We ran r2SCAN on NaCdVO4 (Cmcm) and found that its shear elastic modulus is 35.8 GPa, its E-modulus is 95.0 GPa, its Poisson's ratio is 0.33, its ρ_calc is 4.44 g/cm^3, its bulk modulus B is 90.7 GPa and its Ranganathan–Ostoja-Starzewski anisotropy index is 0.33.
We ran r2SCAN on tetragonal Ca2 Ge4 Ni1 Pd3 (P-4m2, tetragonal) and found that its shear elastic modulus is 27.5 GPa, its E-modulus is 75.5 GPa, its Poisson's ratio is 0.37, its ρ_calc is 6.81 g/cm^3, its bulk modulus B is 98.7 GPa and its Ranganathan–Ostoja-Starzewski anisotropy index is 0.72.